First-principles data

[r²SCAN+SOC] MgFe2NiC [P4/mmm]: orbital moments (spins along [110], Fe) = 0.071 μB, orbital moments (spins along c, Fe) = 0.037 μB
[r²SCAN+SOC] orthorhombic Zn3Rh4V [#47]: orbital moments (spins along a, V) = 0.005 μB